(Ca, Sn)-codoped w-GaN with Ca on 12.5% and Sn on 12.5% of cation sites, stress-free, one quasi-random Ga36Ca6Sn6N48 cell, single domain
functional: r2SCAN+rVV10
clamped-ion contribution to the piezoelectric constant e33: -0.73 C/m2
internal-strain part of the piezoelectric stress constant e33: 1.83 C/m2
clamped-ion elastic modulus C33: 386 GPa

wurtzite Al0.67Sc0.33N alloyed with Ga at 16.7% of the cation sites, (0001) film at +2% biaxial strain, one quasi-random Al24Sc16Ga8N48 cell, single domain
functional: r2SCAN+rVV10
clamped-ion contribution to the piezoelectric constant e33: -0.46 C/m2
internal-strain part of the piezoelectric stress constant e33: 3.52 C/m2
clamped-ion elastic modulus C33: 340 GPa

Be-doped polar orthorhombic HfO2 (Pca2₁) with Be on 3.12% of cation sites and charge-compensating vacancies on 1.56% of O sites, (001) film at 0% biaxial strain, one quasi-random Hf31BeO63 cell, single domain, axis 1 the long one and 3 along the polarization as counted from fluorite
functional: r2SCAN+rVV10
clamped-ion contribution to the piezoelectric constant e33: 0.59 C/m2
internal-strain part of the piezoelectric stress constant e33: -2.23 C/m2
clamped-ion elastic modulus C33: 450 GPa

wurtzite GaN alloyed with Yb at 33.3% of the cation sites, stress-free, one quasi-random Ga32Yb16N48 cell, single domain
functional: r2SCAN+rVV10
clamped-ion contribution to the piezoelectric constant e33: -0.78 C/m2
internal-strain part of the piezoelectric stress constant e33: 2.64 C/m2
clamped-ion elastic modulus C33: 350 GPa

(Zn, Hf)-codoped w-GaN with Zn on 8.33% and Hf on 8.33% of cation sites, (0001) film at -2% biaxial strain, one quasi-random Ga40Zn4Hf4N48 cell, single domain
functional: r2SCAN+rVV10
clamped-ion contribution to the piezoelectric constant e33: -0.99 C/m2
internal-strain part of the piezoelectric stress constant e33: 1.79 C/m2
clamped-ion elastic modulus C33: 464 GPa

(Zn, Zr)-codoped w-GaN with Zn on 16.7% and Zr on 16.7% of cation sites, (0001) film at -2% biaxial strain, one quasi-random Ga32Zn8Zr8N48 cell, single domain
functional: r2SCAN+rVV10
clamped-ion contribution to the piezoelectric constant e33: -1.03 C/m2
internal-strain part of the piezoelectric stress constant e33: 2.25 C/m2
clamped-ion elastic modulus C33: 426 GPa

wurtzite AlN alloyed with Lu at 33.3% of the cation sites, (0001) film at 0% biaxial strain, one quasi-random Al32Lu16N48 cell, single domain
functional: r2SCAN+rVV10
clamped-ion contribution to the piezoelectric constant e33: -0.49 C/m2
internal-strain part of the piezoelectric stress constant e33: 2.65 C/m2
clamped-ion elastic modulus C33: 369 GPa

wurtzite ZnO alloyed with Ca at 25% of the cation sites, stress-free, one quasi-random Zn36Ca12O48 cell, single domain
functional: r2SCAN+rVV10
clamped-ion contribution to the piezoelectric constant e33: -0.54 C/m2
internal-strain part of the piezoelectric stress constant e33: 2.37 C/m2
clamped-ion elastic modulus C33: 251 GPa